{"formula": "RuCp2 adsorbed on GaN(0001), with three F for every four top Ga atoms", "case": "molecular adsorption, coverage 0.95 nm⁻²", "xc": "r²SCAN+rVV10", "remark": "the slab has an unscreened polarization field; a bond of the surface opens", "shortest C_ads–Ga_surf bond distance [Å]": 2.03, "largest adsorption-induced change in C-H bond length [Å]": 0.111, "largest change in C-C bond length on adsorption [Å]": 0.061, "largest adsorption-induced change in Ru-C bond length [Å]": 0.054}